- monoclinic As$_{2}$Se$_{3}$ (space group #12), interstitial Al atom (Al$_{i}$): r²SCAN+rVV10 with HSE06 band edges (remark: a lower state may be missing; a charge may not be stable; this method missed its lab check) (+3/+1) level relative to the valence band maximum 0.19 eV, (+3/+1) level's depth below the conduction band minimum 0.87 eV
- an adatom of S on free-standing monolayer GeS (puckered): r²SCAN+rVV10 (remark: the same atoms are lower as another defect; such values missed their lab check) (-1/-2) level relative to the valence band maximum 2.38 eV, (-1/-2) level's depth below the conduction band minimum -0.40 eV, ε(-1/-2) − E$_{vac}$ -2.96 eV
- zinc-blende GeSi (space group F-43m), Nb on Si's site: DD-RSH-CAM (remark: less sure for a partly filled d or f shell; a charge may not be stable) (+1/0) level relative to the valence band maximum 0.06 eV, (+1/0) level's depth below the conduction band minimum 0.95 eV
- GaN, Sr-for-Ga substitution (SrGa): r²SCAN with HSE06 band edges + a polaron self-interaction correction (remark: may be too deep; a charge may not be stable; the host's gap may be too narrow; this method missed its lab check) (0/-1) level relative to the valence band maximum 0.97 eV, (0/-1) level's depth below the conduction band minimum 2.24 eV
- AlAs, Ni-for-Al substitution (NiAl): r²SCAN with HSE06 band edges (remark: less sure for a partly filled d or f shell; a charge may not be stable; this method missed its lab check) (-1/-2) level relative to the valence band maximum 2.04 eV, (-1/-2) level's depth below the conduction band minimum 0.05 eV
- InAs, interstitial Zn atom (Zn$_{i}$): HSE06 + a hydrogenic model with r²SCAN's band mass (remark: a lower state may be missing; spin-orbit coupling matters here, and is left out; this method missed its lab check) (+2/+1) level relative to the valence band maximum 0.42 eV, (+2/+1) level's depth below the conduction band minimum 0.01 eV, (+1/0) level relative to the valence band maximum 0.43 eV, (+1/0) level's depth below the conduction band minimum 0.00 eV
- sinoite (Si$_{2}$ON$_{2}$), F-for-N substitution (FN): G₀W₀@r²SCAN + r²SCAN relaxation energies (remark: the host's gap may be too narrow; the carriers probably lie mostly on the host's atoms; not converged with the cell's size; not checked against measurements) (+2/0) level relative to the valence band maximum 3.06 eV
- monoclinic Al$_{3}$YN$_{4}$ (space group #8), Ga-for-Y substitution (GaY), an ordered alloy: r²SCAN with HSE06 band edges + a polaron self-interaction correction (remark: a charge may not be stable; the host's gap may be too narrow) (+1/0) level relative to the valence band maximum 0.50 eV, (+1/0) level's depth below the conduction band minimum 3.21 eV
- interstitial O in a-InGaZnO$_{4}$ at a reduced density of 5.24 g/cm³, at a site where it rests at charge 0 as a peroxide ion, with O bonded to Ga at 1.87 Å, Zn at 2.11 Å, and O bonded to Ga at 1.91 Å, In at 2.54 Å: hybrid DFT (HSE06) (remark: a learned potential made the glass; not checked against measurements, and a related check on crystals missed; one site in one model) (0/-2) level relative to the valence band maximum 1.18 eV
- beta-Ga2O3 (space group C2/m), Cr on Ga's site, in its lowest form at each charge: hybrid DFT (HSE06) (remark: not checked against measurements) (+1/0) level relative to the valence band maximum 1.20 eV, pressure coefficient of the energy separation from the VBM up to the (+1/0) level 15 meV/GPa, linear pressure coefficient of E$_{CBM}$ − ε(+1/0) 31 meV/GPa
- monoclinic B$_{4}$C (space group #8), interstitial As atom (As$_{i}$): r²SCAN with HSE06 band edges (remark: a lower state may be missing; the host's gap may be too narrow) (-1/-3) level relative to the valence band maximum 3.49 eV, (-1/-3) level's depth below the conduction band minimum 0.31 eV
- C on S's site in free-standing monolayer SnS (puckered): r²SCAN+rVV10 + SOC (remark: such values missed their lab check) (+1/0) level relative to the valence band maximum 0.16 eV, (+1/0) level's depth below the conduction band minimum 1.62 eV, ε(+1/0) − E$_{vac}$ -4.80 eV, (0/-1) level relative to the valence band maximum 1.04 eV, (0/-1) level's depth below the conduction band minimum 0.75 eV, ε(0/-1) − E$_{vac}$ -3.92 eV
- tetragonal SnO, interstitial Li atom (Li$_{i}$): DD-RSH-CAM + a hydrogenic model with r²SCAN's band mass (remark: an unsure finite-size correction; a lower state may be missing; the host's gap may be too wide; this method missed its lab check) (+1/0) level relative to the valence band maximum 0.49 eV, (+1/0) level's depth below the conduction band minimum 0.01 eV
- 2H-MoSe$_{2}$ (space group #194), F-for-Se substitution (FSe): G₀W₀@r²SCAN + r²SCAN+rVV10 relaxation energies (remark: not converged with the cell's size; not checked against measurements) (+1/0) level relative to the valence band maximum 0.74 eV
- α-quartz SiO$_{2}$ (space group #154), O interstitial (O$_{i}$), net spin 1 μB at charge -1 and 0 μB at charge -2, in a metastable form at charge -2: DFT (r2SCAN) (remark: this method missed its lab check) (-1/-2) level relative to the valence band maximum 3.95 eV, (-1/-2) level's depth below the conduction band minimum 2.66 eV
- FeSi-type RuSi (space group #198), Sb-for-Si substitution (SbSi): DD-RSH-CAM (remark: an unsure finite-size correction; a level near a band edge may be too shallow; spin-orbit coupling matters here, and is left out; a less sure level; this method missed its lab check) (+1/0) level relative to the valence band maximum 0.24 eV, (+1/0) level's depth below the conduction band minimum 0.22 eV
- an extra Cu atom in amorphous MgSiO3, mean over cells' lowest sites: DFT (r2SCAN) (remark: not checked against measurements; a learned potential made the glass) (+2/+1) level relative to the valence band maximum 0.34 eV, (+1/-1) level relative to the valence band maximum 3.45 eV
- chlorine adatom on free-standing single-layer 1T-ZrSe$_{2}$: r²SCAN+rVV10 (remark: such values missed their lab check) (+1/-1) level relative to the valence band maximum 0.11 eV, (+1/-1) level's depth below the conduction band minimum 0.73 eV, ε(+1/-1) − E$_{vac}$ -5.88 eV
- adatom of H on free-standing monolayer WS2 (2H) under 2% biaxial compression: r²SCAN+rVV10 (remark: such values missed their lab check) (0/-1) level relative to the valence band maximum 1.82 eV, (0/-1) level's depth below the conduction band minimum 0.29 eV, ε(0/-1) − E$_{vac}$ -4.05 eV
- monoclinic ordered In$_{0.125}$Al$_{0.875}$N (space group #8), As-for-Al substitution (AsAl), an ordered alloy, on the 2a site with 4 N neighbours at a mean 1.91 Å: r²SCAN with HSE06 band edges (remark: a charge may not be stable; the host's gap may be too narrow) (0/-1) level relative to the valence band maximum 4.15 eV, (0/-1) level's depth below the conduction band minimum 0.38 eV, (-1/-2) level relative to the valence band maximum 4.37 eV, (-1/-2) level's depth below the conduction band minimum 0.16 eV
- Zr on W's site beside O on Se's site in free-standing monolayer 2H-WSe2: rev-vdW-DF2 (remark: such values missed their lab check) (0/-1) level relative to the valence band maximum 0.52 eV, (0/-1) level's depth below the conduction band minimum 1.08 eV, ε(0/-1) − E$_{vac}$ -4.79 eV, (-1/-2) level relative to the valence band maximum 1.46 eV, (-1/-2) level's depth below the conduction band minimum 0.14 eV, ε(-1/-2) − E$_{vac}$ -3.86 eV
- 4H-SiC, Cr-for-C substitution (CrC), on the 2a site with 4 Si neighbours at a mean 1.89 Å: hybrid DFT (HSE06) (remark: less sure for a partly filled d or f shell; the host's gap may be too narrow; this method missed its lab check) (+2/+1) level relative to the valence band maximum 0.67 eV, (+2/+1) level's depth below the conduction band minimum 2.47 eV, (+1/0) level relative to the valence band maximum 2.18 eV, (+1/0) level's depth below the conduction band minimum 0.96 eV, (0/-1) level relative to the valence band maximum 2.89 eV, (0/-1) level's depth below the conduction band minimum 0.25 eV; vs experiment: SiC (4H, P63mc): defect level below the conduction band = 0.74 eV (for Cr, donor), defect level below the conduction band = 0.15 eV (for Cr, donor), defect level below the conduction band = 0.74 eV (for Cr, acceptor, deep Cr3 level, DLTS), defect level below the conduction band = 0.18 eV (for Cr, acceptor, cubic site, DLTS and radiotracer)
- anatase TiO$_{2}$, interstitial Cr atom (Cr$_{i}$): G₀W₀@r²SCAN + r²SCAN relaxation energies (remark: a lower state may be missing; less sure for a partly filled d or f shell; an unsure finite-size correction; the host's gap is unsure; not converged with the cell's size; not checked against measurements) (+6/+5) level relative to the valence band maximum 0.20 eV
- alpha-Al$_{2}$O$_{3}$, Ba-for-Al substitution (BaAl): DD-RSH-CAM (remark: a charge may not be stable; a lower state may be missing; the host's gap may be too wide; this method missed its lab check) (+3/+2) level relative to the valence band maximum 0.16 eV, (+3/+2) level's depth below the conduction band minimum 9.82 eV